Calculated properties

crystal, space group, method, volume [Å³ per atom]
aluminum sulfide, R3m, HSE06+D3, 18.7
Pt2Ti4N3, P-3m1, r2SCAN meta-GGA, 11.5
La2Lu3YMoSb2, Amm2, r2SCAN meta-GGA, 28.6
Sn3Te2Se, P-3m1, r²SCAN+rVV10, 29.9